Simulation summary

Pd5Au2Cu [Pbam], neutral palladium monovacancy (V_Pd) (site 3 of 3), 32-atom supercell, elemental reference states
functional: optPBE-vdW
remark: doubtful: it includes the strain energy of another functional's geometry
defect formation energy: 0.87 eV

Mo6IrCu [Pm-3], neutral Ir vacancy, 32-atom cell, from the pure elements
functional: hybrid DFT (HSE06)
remark: doubtful: it includes the strain energy of another functional's geometry
defect formation energy: 3.73 eV

Nb4InTe4Se4 [F-43m], neutral Nb vacancy, 52-atom cell, from the pure elements
functional: MS1
remark: doubtful: it includes the strain energy of another functional's geometry
defect formation energy: 2.50 eV

HfFePtAl [F-43m], neutral hafnium monovacancy (V_Hf), 32-atom supercell, elemental reference states
functional: DFT-PBEsol
defect formation energy: 3.17 eV